Calculated properties

sodium niobate (NaNbO3) (P4mm, No. 99) by HSE06 hybrid DFT -> calculated energy band gap 3.14 eV; vs observed: NaNbO3 (perovskite, Pbcm): band gap 3.3 eV
orthorhombic ZnSiN2 (Pna21), -0.5% biaxial strain in the (001) plane by HSE06 hybrid DFT -> calculated energy band gap 4.98 eV
rhombohedral barium bismuthate (R-3, No. 148), +2.25% biaxial strain in the (11-20) plane by HSE06 hybrid DFT (remark: doubtful: the cells may differ in a second way, such as a distortion that only some of them made, so their differences needn't come from the stated change) -> calculated energy band gap 0.98 eV
NbTiPb2O6 (P4/mmm, No. 123), +2% biaxial strain in the (001) plane, other dimensions held by r2SCAN meta-GGA -> calculated energy band gap 0.00 eV
Cu3Ca2Sb (R-3m, No. 166), on the lattice of Ca2Pd3Sb by HISS+SOC -> calculated energy band gap 0.00 eV
MgZr3N (Pmmm), -2.4% uniaxial strain along [100] by HSE06 hybrid DFT -> calculated energy band gap 0.00 eV
Zn4SSe3 (I-42m), +2% uniaxial strain along [001] by HSE06 hybrid DFT -> calculated energy band gap 2.55 eV
Mo3TaCN3 (P3m1, No. 156) by DFT-LDA -> calculated energy band gap 0.00 eV
MgBaB2O5 (C2, No. 5) by sX-LDA -> calculated energy band gap 5.80 eV
Nb4Ta2AsP5 (Cm, No. 8) by HSE06 hybrid DFT -> calculated energy band gap 0.00 eV
Mg2Pb3S5 (R-3m), -1% uniaxial strain along [1-100] by HSE06 hybrid DFT -> calculated energy band gap 0.63 eV
Bi2La3Se (Immm, No. 71) by r2SCAN meta-GGA -> calculated energy band gap 0.00 eV